Computed values

According to PBEsol + Landauer transport, interstitial O at a Σ17 61.9° (1 -5 5)/(-7 -1 1) asymmetric GB in bcc Mo (site no. 3 of 60 in order of increasing energy from a machine-learning potential, 0.71 solutes per nm²) (remark: the same calculation in r2SCAN missed its lab check on pure metals' clean boundaries; the solute changed the boundary's structure) has a specific resistance added to the clean boundary's of 0.039 fΩ m², a specific resistance of 0.938 fΩ m², a mean electron reflection probability (incident from the (1 -5 5) grain) of 52.7 %, a mean electron reflection probability (incident from the (-7 -1 1) grain) of 55.0 % and a Landauer conductance per area of 0.5739 ×10¹⁵ S/m².